Computed values

## ZnCoGeO4 [P4122]
r2SCAN+U results
formation energy: -1.73 eV/atom

## AgUCl6 [C2/m]
r2SCAN+rVV10 results
formation energy: -1.68 eV/atom

## Y3BiS6 [R-3]
r2SCAN+rVV10 results
formation energy: -1.87 eV/atom

## Cu3Au-type HfIr3
DFT (r2SCAN) results
formation energy: -0.85 eV/atom

## Sr2RhIrGa4 [Amm2]
DFT (r2SCAN) results
formation energy: -0.63 eV/atom

## Rb4La3BiSe8 [R-3m]
r2SCAN+rVV10 results
formation energy: -1.79 eV/atom

## Ag2Au8Zn [C2/m]
DFT (r2SCAN) results
formation energy: -0.08 eV/atom

## Ni2Ir [Immm]
DFT (r2SCAN) results
formation energy: 0.02 eV/atom